First-principles data

## LaScTe3 (space group P3m1), sheet, 2 layers
PBE+D3(BJ) results
remark: doubtful
electron affinity: 4.15 eV

## Sn2GeSi2CN8 (space group Pm)
DFT-PBE results
theoretical band gap: 1.05 eV

## Mg3ZnO4 (space group P-43m)
PET-OMat-S (machine-learned potential) results
bulk modulus: 117 GPa

## Ga8TeSe3S4, two-dimensional crystal
HSE06@PBE results
theoretical band gap: 2.78 eV

## IrCo2 (space group P-3m1)
DFT-PBE results
remark: without LO-TO splitting
highest zone-center phonon frequency: 281 cm-1

## (010)-oriented TaNbAs4 surface (space group Cm), film thickness 5.1 Å
DFT-PBEsol results
surface energy: 1.87 J/m2

## Hf2W2N5 (space group C2/m)
DFT-PBEsol results
formation energy: -1.14 eV/atom

## ZrTi4N5 (space group C2/m), Pb incorporated on the Ti sublattice (site 2 of 2), 1 in every 12 substituted
DFT-PBEsol results
density of states within about 0.4 eV of the Fermi level: 0.388 states/eV per atom

## (010)-oriented HfTiSi2 surface (space group Pmc21), film thickness 5.1 Å
DFT-PBEsol results
mean distance to the nearest neighbour: 2.499 Å
distance between the film's outermost nuclei: 4.251 Å
shortest distance between two atoms: 2.380 Å

## (001)-oriented Pd2Ni3 surface (space group C2/m), film thickness 10.9 Å
DFT-PBEsol results
net magnetic moment: 0.58 μB/atom

## (010)-oriented PdNiSi2 surface (space group P21/m), film thickness 5.1 Å
DFT-PBEsol results
mean distance to the nearest neighbour: 2.267 Å
distance between the film's outermost nuclei: 3.347 Å
shortest distance between two atoms: 2.204 Å

## (11-20)-oriented ScAlN2 surface (space group P3m1), film thickness 5.0 Å
DFT-r2SCAN results
ionization energy: 4.36 eV

## Pd2GeSi (space group Pmn21), Sb substituting for Ge, under -3% of biaxial strain in the (010) plane (on the ordered crystal's own axes), 25% Sb
DFT-PBEsol results
lattice constant a: 3.330 Å
lattice constant b: 6.139 Å
lattice constant c: 5.986 Å
mean distance from the doped site to its 8 nearest neighbours: 2.769 Å
change in volume per atom: 3.213 %

## PtNiSi2 (space group P4mm), (110) surface, 4.6 Å film
DFT (LDA) results
mean distance to the nearest neighbour: 2.322 Å
distance between the film's outermost nuclei: 2.559 Å
shortest distance between two atoms: 2.257 Å

## (001)-oriented Ti3Sn surface (space group Cmcm), film thickness 7.0 Å
DFT-PBEsol results
mean distance to the nearest neighbour: 2.780 Å
distance between the film's outermost nuclei: 5.190 Å
shortest distance between two atoms: 2.715 Å

## MgZnSe2 (space group P63mc)
AM05 results
theoretical band gap: 1.72 eV

## MgZnO2 (space group Cm), Cu substituting for Mg (site 4 of 4), 1 in 8
DFT-r2SCAN results
lattice constant a: 21.26 Å
lattice constant b: 3.283 Å
lattice constant c: 5.582 Å
mean distance from the doped site to its 4 nearest neighbours: 1.985 Å
change in volume per atom: -0.171 %

## D03 Fe3Co (space group Fm-3m)
WC results
net magnetic moment: 2.29 μB/atom
measured: Fe3Co (phase not stated): saturation moment per atom 2.5 μB (approximate peak value of Fe-Co alloys near this composition)

## tetragonal stannous oxide
DFT (LDA) results
density of states within about 0.2 eV of the Fermi level: 0.064 states/eV per atom

## Fe4Ni (space group Fmmm), (010) surface, 4.0 Å film
DFT-PBEsol results
remark: doubtful: it includes the strain energy of another functional's geometry
surface energy: 2.95 J/m2

## NbMoTe4 (space group P-6m2), neutral interstitial Mo, 24 atoms per supercell, pure elements as reference
PET-OMAD-S (machine-learned potential) results
remark: doubtful: it includes the strain energy of another functional's geometry
formation energy: 1.17 eV

## Bi2Sb2S3Te3, Pb incorporated on the Sb sublattice (6-fold site) in a sheet, 1 in every 4 substituted
DFT-r2SCAN results
remark: doubtful: the moment doesn't fit the electron count, so bands are partly filled on this k-mesh
net spin moment of the cell: 0.752 μB
largest spin moment on one atom: 0.056 μB

## (100)-oriented RuIr2Si6 surface (space group I4/mmm), film thickness 5.9 Å
PET-OMat-S (machine-learned potential) results
surface energy: 1.26 J/m2

## MoSiC2 (space group P3m1), Ga substituting for Si (site 1 of 2), 12.5% Ga
DFT-PBE results
density of states within about 0.4 eV of the Fermi level: 0.409 states/eV per atom